Simulation summary

- As2 Be1 K4 (R-3m): MPB, on r²SCAN with the gap of HSE06 min. pitch of two adjacent waveguides operating at 1550 nm 1818 nm
- Ag3AsS4 (Pmn21): MPB, on r²SCAN with the gap of HSE06 min. pitch of two adjacent waveguides operating at 1550 nm 1452 nm
- argyrodite (Ag₈GeS₆): MPB, on r²SCAN with the gap of HSE06 min. pitch of two adjacent waveguides operating at 1550 nm 1369 nm
- Cd2 Te3 Zn1 (Cc): MPB, on r²SCAN with the gap of HSE06 min. pitch of two adjacent waveguides operating at 1550 nm 1404 nm
- spinel magnesium indium sulfide: MPB, on r²SCAN+rVV10 with the gap of HSE06 min. pitch of two adjacent waveguides operating at 1550 nm 1770 nm